Simulation summary

Calculations on Cs₃Rb₅(SH)₄I₄ (P4, no. 75) with r²SCAN+rVV10 yield a largest longitudinal-mode acousto-optic figure of merit of 27.70 10⁻¹⁵ s³/kg, a maximum Brillouin figure of merit n⁷p²/(ρv) of 257.1 10⁻⁹ m² s/kg, a pressure derivative of the average refractive index (dn/dP) of 36.84 10⁻³ per GPa and a maximum stress-optic coefficient of 9.90 per TPa.
Calculations on Sc2AsS (I41/amd) (spin-orbit: if heavy) with r²SCAN yield a lowest principal value of ρe-ph at 300 K from r2SCAN with any correction for spin-orbit interaction of 18.65 μΩ-cm, a ρ_max/ρ_min over directions (r2SCAN, SOC-corrected where applicable) of 1.05, an electron-phonon resistivity at 77 K in the Ziman approximation of 2.07 μΩ-cm, a temperature coefficient of the phonon-limited resistivity at 300 K (r2SCAN, with any spin-orbit correction) of 0.383 % per K, a r2SCAN Drude scattering time τ of electrons at 300 K, including any SOC correction of 11.1 fs and a plasma energy ħω_p calculated with r2SCAN, including any SOC shift of 4.83 eV.
With r²SCAN+U, we obtain for V₅O₆ (P1̄, no. 2) a net spin moment of 0.0 μB/atom.
Calculations on the (11-1) surface of Gd2RhIrB4 (P21/m) with r²SCAN+rVV10 yield an electron work function of 3.5 eV.